First-principles data

Formula; Space group; Theory; Largest spin moment on one atom [μB]
Cs2 F5 Ni1; P4/mmm; r²SCAN; 0.837